{"compound": "MnFeBr6", "space_group": "#15", "method": "r2SCAN+U+rVV10", "largest local spin moment inside an integration sphere [Bohr magnetons]": 4.01}
{"compound": "Ag4SnF10", "space_group": "#87", "method": "r²SCAN", "Ag 4d partial density of states at the Fermi level per eV per Ag atom": 0.99, "Sn 5s partial density of states at the Fermi level per eV per Sn atom": 0.011, "Sn 5p partial density of states at the Fermi level per eV per Sn atom": 0.007, "F 2p partial density of states at the Fermi level per eV per F atom": 0.17}
{"compound": "La2PdPt4As3", "space_group": "P-4m2", "method": "r²SCAN", "N(EF) with SOC [per eV per atom]": 0.51}
{"compound": "Ge2Sb2Se5", "space_group": "P-3m1", "method": "r2SCAN+rVV10", "ratio of bulk to shear moduli (K/G)": 1.59, "compressional wave velocity [km/s]": 3.28, "transverse elastic wave velocity vt [km/s]": 1.92, "average sound velocity [km/s]": 2.13, "TD [K]": 215, "minimum lattice thermal conductivity κ_min [W/mK]": 0.46}
{"compound": "Ac2AgPuO8", "space_group": "P-1", "method": "r²SCAN", "valence-band effective DOS at 300 K [cm⁻³]": 7.2e+20, "VB1–VB2 splitting in the spin channel of the VBM [eV]": 0.00, "ΔE to VB top of opposite spin [eV]": 0.01}
{"compound": "FeOF", "space_group": "#26", "method": "r2SCAN+U", "Fe 3d orbital occupancy per atom": 5.6, "occupied Fe 3d band centre relative to the VBM [eV]": -5.46, "O 2p orbital occupancy per atom": 5.1, "occupied O 2p band centre relative to the VBM [eV]": -2.36, "F 2p orbital occupancy per atom": 5.7, "occupied F 2p band centre relative to the VBM [eV]": -4.15}
{"compound": "LaRh3As", "space_group": "#107", "method": "r²SCAN", "shortest Rh–As bond length [angstrom]": 2.35, "shortest La–Rh bond length [angstrom]": 3.03}
{"compound": "C24H14N2", "space_group": "#4", "method": "r2SCAN+rVV10", "effective electron mass in the b direction [m₀]": 4.4, "electron mass parallel to the a-axis [m₀]": 7.9}
{"compound": "Sm2CdGe2", "space_group": "#127", "method": "r²SCAN", "shear modulus G [GPa]": 48.6, "E-modulus [GPa]": 121, "ν": 0.24, "crystal density [g/cm3]": 7.91, "hydrostatic bulk modulus [GPa]": 77.1, "universal anisotropy index (5G_V/GR + KV/KR − 6)": 0.95}
{"compound": "LaYC3", "space_group": "#199", "method": "r²SCAN", "principal component of the electric field gradient at the lanthanum site [×10²¹ V/m²]": -11.5, "electric field gradient asymmetry η at the lanthanum nucleus": 0.00, "absolute value of eQV_zz/h at the lanthanum nucleus [MHz]": 57.5, "max. NQR freq. (La) [MHz]": 12.3, "principal component of the electric field gradient at the yttrium site [×10²¹ V/m²]": -5.10, "electric field gradient asymmetry η at the yttrium nucleus": 0.00}
{"compound": "TaMo15", "space_group": "Pm-3m", "method": "r²SCAN", "volume per atom [Å³/atom]": 15.8}
{"compound": "Pd7Pt4Ag", "space_group": "#164", "method": "r²SCAN", "bulk modulus B0 [GPa]": 199}
{"compound": "KNa2NiO2", "space_group": "#139", "method": "r²SCAN", "electron effective mass me* along the c direction [m₀]": 17}
{"compound": "LaFe2Al3", "space_group": "#191", "method": "r²SCAN", "shortest Fe–Al bond length [angstrom]": 2.58, "shortest La–Fe bond length [angstrom]": 3.19}
{"compound": "YScSbSe", "space_group": "#160", "method": "r2SCAN+rVV10", "CIELAB lightness L*": 69, "a* coordinate in CIELAB color space": -2, "b* (CIELAB color)": 4, "colour coordinate C* (CIELAB)": 5}
{"compound": "ScCo2RhB", "space_group": "#123", "method": "r²SCAN", "B 2p orbital occupancy per atom": 2.7, "occupied B 2p band center relative to the Fermi level [eV]": -4.60}